When β-Ge3N4 is calculated with LDA, the a is 8.001 Å and the c lattice constant is 3.064 Å. In the lab, it shows a = 8.028, c = 3.077 Å (β).
When the (100) surface of Pd2Ni3 in C2/m (11.2 Å film) is calculated with EAM (force field), the specific surface energy is 1.8 J/m².